Task: estimate the r²SCAN result for tetragonal Ca<sub>3</sub>In<sub>2</sub>N<sub>3</sub> (I4/mmm, tetragonal).
Answer: E<sub>form</sub> -0.65 eV atom⁻¹